| compound | symmetry | case | theory | result | experiment |
|---|---|---|---|---|---|
| Ti2NbIn | Fm-3m | (110) surface, 11.6 Å film | PBEsol | work function 4.46 eV | - |
| ScPd intermetallic | Cmcm, orthorhombic | (010) face, 9.8 Å thick | HSE06 | computed band gap 0.00 eV | bulk ScPd (CsCl type, Pm-3m): band gap = 0 eV (a metal, no gap) |
| Ga5AlAs4Sb2 | Pmm2, orthorhombic | Ge_Ga (site 2 of 5), 1 in every 10 substituted | r2SCAN | unit cell dimension a 4.166 Å; lattice parameter b 4.137 Å; c 17.46 Å; ⟨dNN⟩ (dopant site, 4-fold coordination) 2.592 Å; relative change in mean atomic volume 1.230 % | - |
| Pt3Ni intermetallic | Pmmm, orthorhombic | - | PET-OMat-S (machine-learned potential) | formation energy per atom -0.04 eV atom⁻¹ | - |